Calculated properties

Q: What does r²SCAN give for a (001) slab of cubic chromium (Cr) in Im3̄m, no. 229 (d_slab = 5.6 Å) (remark: doubtful: it includes the strain energy of another functional's geometry)?
A: The surface energy σ is 3.8 J/m^2.
Experiment gives Cr (Im-3m) a mean surface energy of 2.3 J/m² (solid at melting point).

Q: What does PBE+D3(BJ) give for trigonal NbSnS₃Se in P3m1, no. 156?
A: The single-crystal elastic constant C33 is 45.15 GPa and the single-crystal elastic constant C44 is 13.36 GPa.

Q: What does r²SCAN give for tetragonal Y₂PCl₃ in P4/mmm, no. 123?
A: The length of lattice vector a is 5.536 Å and the unit-cell parameter c is 5.285 Å.

Task: estimate the HSE06@PBE result for gallium phosphide (GaP).
Answer: calculated lowest direct bandgap 2.763 eV
Experiment gives GaP (F-43m) a smallest direct gap of 2.78 eV (298 K, at zone centre).